At the HSE06 level, an interstitial Co atom (Co_i) in zinc-blende SiGe (an ordered alloy, charge 0, spin 3/2, about Td symmetry, nucleus: Ge with 4 Si at 2.40 Å, 4.81 Å from the atom with the most spin, mean of 4 alike) (remark: the isotropic part lacks core polarization) shows a smallest-magnitude principal value of the ⁷³Ge hyperfine tensor of -2.99 MHz, a principal HFCC A(⁷³Ge), intermediate in magnitude of -2.99 MHz and a principal component of A(⁷³Ge) with the largest absolute value of -3.16 MHz.
At the r²SCAN level, a Ga atom (bonded to 4 O; 3.62 Å from the defect) at interstitial H (charge +1; as a hydroxyl; nearest metals Ga at 2.4 Å, Ga at 2.5 Å, In at 3.0 Å, Ga at 3.2 Å and Ga at 3.3 Å) in amorphous ternary oxide containing indium and gallium in a mole ratio of 1 to 2 (remark: not checked against measurements; a learned potential made the glass; includes a lasting rearrangement of the glass; without the cell's charged background, about 0.2 eV higher per unit of positive charge; with the core hole its sign may differ) shows an initial-state contribution to the Ga 1s binding energy shift from the average over Ga atoms in the defect-free film of -0.11 eV and an initial-state Ga 1s core-level binding energy shift relative to the same atom in the defect-free structure of 0.09 eV.
At the PBEsol on r2SCAN+rVV10 geometries level, a shorted MIM capacitor with a wurtzite Al0.67Sc0.33N(0001) dielectric and Pt(111) electrodes (8 cation planes thick, ordered alloy with zigzag chains of the rarer cation, fcc Pt strained to fit the film, abrupt single-domain model, polarized from bottom to top, with one added N atom in the layer of cation plane 7 from the bottom, one per 55 Å², neutral cell) (remark: not checked against measurements) shows an added-N formation energy with N2 at 0 K as reference, no corrections of 2.56 eV.
According to r²SCAN, N on O's site with added F near the interface of amorphous Al2O3 on amorphous InGaZnO4 (2.5 Å into the amorphous InGaZnO4 from interface 1) (remark: one site in one model; includes a wider rearrangement of the stack; an unsure charge correction; not checked against measurements) has a detachment energy of fluorine as a free atom, with the charge state staying at +4 of 3.94 eV and an E_b(F) at E_F = E_V of a-InGaZnO4 (vs. free F atom, E_b > 0 means bound) of 2.64 eV.